Ta2CrS5Se in Cm; HSE06+D3(BJ); DOS within ~0.4 eV of E_F 0.209 states/eV per atom; degree of spin polarisation around E_F -99.49 %; largest local magnetic moment (spin contribution) 2.594 μ_B
Fe2Co3Pd in P3m1; MS-B86bl; DOS within ~0.4 eV of E_F 0.920 states/eV per atom; degree of spin polarisation around E_F -63.32 %; largest local magnetic moment (spin contribution) 2.756 μ_B
ZrPdAs in P31m, Nb substituting for Zr, 1 in 9; r²SCAN; DOS within ~0.4 eV of E_F 0.567 states/eV per atom
L12 TiAl3 in Pm-3m; LDA; DOS within ~0.4 eV of E_F 0.580 states/eV per atom
MgAg5Zn2 in I4/mcm, V_Zn[0], 32-atom supercell; HSE; DOS within ~0.4 eV of E_F 0.242 states/eV per atom
ZrSn3S7Te in P3m1, neutral Sn vacancy (site 1 of 3), 36-atom cell; r²SCAN-L; DOS within ~0.4 eV of E_F 0.071 states/eV per atom
NbRuP in Pnma; r²SCAN+SOC; DOS within ~0.4 eV of E_F 0.370 states/eV per atom
K3WS4 in I-43m, V_K[0], 32-atom supercell; r²SCAN-L; DOS within ~0.4 eV of E_F 0.542 states/eV per atom
MgHfAl2 in P4/mmm, V_Al[0], 32-atom supercell; HSE; DOS within ~0.4 eV of E_F 0.274 states/eV per atom
Ta2VRh in P42/mmc, W substituting for Ta, 1 in 16; HSE; DOS within ~0.4 eV of E_F 0.585 states/eV per atom
TaRh5Ga4 in P4/mmm; GGA-PBEsol; DOS within ~0.4 eV of E_F 0.378 states/eV per atom
TaRh2 in I41/amd; HSE; DOS within ~0.4 eV of E_F 0.389 states/eV per atom